DFT results

Formula	Theory	Remark	ETS − EIS, with the reactants adsorbed separately as the initial state [eV]
HCOOH* + F* → HCOO* + HF* step on the (111) surface of Rh	rev-vdW-DF2	this method missed its lab check; a lower minimum lies just before the saddle; the top lies below the separated reactants or products	-0.23